First-principles data

the reaction MoCl4* → MoCl3* + Cl* on Mo(110) precovered with 5.3 H per nm², 1.12 nm² cell / RPBE//rev-vdW-DF2 (remark: it may split as it lands; the barrier may be too low, as DFT didn't follow the whole path) / forward activation barrier from the adsorbed reactant 0.33 eV
ZnO, F-vacancy pair (F_{O}–Va_{Zn}), charge +1, spin 1, about Cs symmetry, nucleus: Zn with 4 O at 1.94 to 2.00 Å, 2.0 Å from the atom with the most spin, mean of 2 alike / HSE06 (remark: the isotropic part lacks core polarization) / isotropic hyperfine coupling constant of ⁶⁷Zn -9.36 MHz / ⁶⁷Zn anisotropic hyperfine constant b (A∥ = a + 2b) -0.89 MHz
amorphous mixed oxide of indium, gallium and zinc in the atomic proportions 3:2:1, Ga atom (neighbours O at 1.79, 1.84, 1.87 and 1.87 Å; nearest metal Ga at 3.08 Å; 2.82 Å from the defect) at interstitial H (charge +1; as a hydroxyl; nearest metals Ga at 2.4 Å, In at 2.6 Å, Zn at 2.6 Å, Ga at 2.8 Å and In at 3.1 Å) / r²SCAN (remark: not checked against measurements; a learned potential made the glass; without the cell's charged background, about 0.2 eV higher per unit of positive charge; with the core hole its sign may differ) / initial-state ΔBE(Ga 1s) vs. the Ga mean in the defect-free film -0.34 eV / Ga 1s binding energy shift without final-state effects, relative to the same atom in the absence of the defect 0.16 eV
GaAs(110), with one OH on each top Ga and one H on each top As, etch step *Ga + *OH + HBr(g) → *Ga-Br + H2O(g) (HBr turning OH into H2O), surface area of 1.35 nm² per cell / r²SCAN+rVV10 (remark: the saddle covers only a later part of the step; the surface is metastable, as it has a lower form) / ZPE correction to the activation energy (from the start of the reaction path) 0.01 eV / zero-point correction to the apparent activation barrier, measured from the separated reactants 0.16 eV
tetragonal (P42/nmc) HfO2 with Y on 6.25% of the cation sites and compensating vacancies on 1.56% of the O sites, clamped to the polar phase's (001) plane at -1% biaxial strain, in its own lowest orientation, one quasi-random Hf30Y2O63 cell / r²SCAN (remark: the same calculation in r2SCAN+rVV10 missed its lab check; the tetragonal cell is distorted, and is tetragonal only on average; functionals disagree widely) / ⟨ε^S⟩, static relative permittivity 33.4 / static κ normal to the film at fixed strain, in-plane fourfold axis 38.9 / smallest principal component of the clamped static dielectric tensor 20.3 / intermediate principal clamped static permittivity ε^S 33.1 / largest principal static dielectric constant at fixed strain 46.8
amorphous mixed oxide of indium, gallium and zinc in the atomic proportions 1:1:2, Zn atom (bonded to 4 O; 3.56 Å from the defect) at an O vacancy (charge +2; the missing O was bonded to 1 In and 3 Zn; nearest metals Zn at 2.0 Å, Zn at 2.0 Å, Zn at 2.3 Å, In at 2.4 Å and In at 3.3 Å) / r²SCAN (remark: not checked against measurements; a learned potential made the glass; includes a lasting rearrangement of the glass; without the cell's charged background, about 0.2 eV higher per unit of positive charge; with the core hole its sign may differ) / initial-state ΔBE(Zn 1s) vs. the Zn mean in the defect-free film 0.06 eV / Zn 1s binding energy shift without final-state effects, relative to the same atom in the absence of the defect 0.37 eV
Rh2BaB2 [I4/mmm], r²SCAN geometry / PBEsol + Boltzmann transport with a constant relaxation time (remark: the same calculation in r2SCAN missed its lab check on Hall coefficients for a constant mean free path; the mean Hall coefficient's sign depends on the scattering that is assumed) / ordinary Hall coefficient R0 at 295 K in a weak field parallel to a (negative for electron-like carriers) -7.41 ×10⁻¹⁰ m³/C / initial slope dρ_H/dB of the ordinary Hall resistivity at 295 K for B ∥ c (negative if electron-like) 16.5 ×10⁻¹⁰ m³/C / direction-averaged ordinary low-field Hall coefficient RH at 295 K (negative for electrons) 0.574 ×10⁻¹⁰ m³/C
transition state for the gas-phase abstraction reaction RhCl3 + H → RhCl2 + HCl, quartet path / ωB97X-D3(BJ) / imaginary frequency magnitude 627 1/cm / Rh–H distance for the extra bond between the two reactants 1.54 Å / bond order (Mayer) of the additional Rh···H bonding interaction between the reactants 0.76 / sum of Hirshfeld charges on the atoms of the first reactant -0.07 e / total spin population on the atoms of the first reactant 3.04
Zn-doped wurtzite AlN with 6.25% cation substitution and compensating N vacancies on 2.08% of N sites, zero external stress, random alloy modelled by one Al45Zn3N47 SQS, no domain walls / GGA-PBEsol (remark: not checked against measurements) / piezoelectric coefficient e33 1.64 C/m² / piezoelectric coefficient e31 -0.59 C/m² / piezoelectric coefficient e15 -0.35 C/m² / e31,f -1.12 C/m²
two-atom system of uncharged Ne and Ge in free space, b = 0 trajectory on the lowest electronic state found, as a function of relative translational energy / scalar-relativistic Hartree-Fock (remark: not checked against measurements) / minimum interatomic separation R_min in a collision at 1 eV 1.991 Å / minimum interatomic separation R_min in a collision at 3 eV 1.658 Å / minimum interatomic separation R_min in a collision at 10 eV 1.344 Å / minimum interatomic separation R_min in a collision at 30 eV 1.102 Å / minimum interatomic separation R_min in a collision at 100 eV 0.865 Å / minimum interatomic separation R_min in a collision at 300 eV 0.646 Å
tetragonal (P42/nmc) phase of Hf0.5Zr0.5O2 doped with Mg on 3.12% of cation sites, with 1.56% of the O sites vacant for charge compensation, Zr16Hf15MgO63 SQS supercell, one configuration, matched to the polar phase's (111) plane at +2% biaxial strain, own lowest-energy orientation / HSE06 on r²SCAN+rVV10 geometries (remark: not checked against measurements; the tetragonal cell is distorted, and is tetragonal only on average) / HOMO energy relative to the polar Pca2_1 film, anion-aligned -0.11 eV / E_CBM − E_CBM(polar Pca21 film), aligned at the anions 0.33 eV
O2 interstitial in amorphous Ga-Zn oxide with a cation ratio of Ga:Zn = 1:2, site beside a cavity, triplet O2 when q = 0, no metal–O bond at either end / HSE06 (remark: a learned potential made the glass; not checked against measurements, and a related check on crystals missed; one site in one model) / acceptor level (-1/0) below Ec 0.62 eV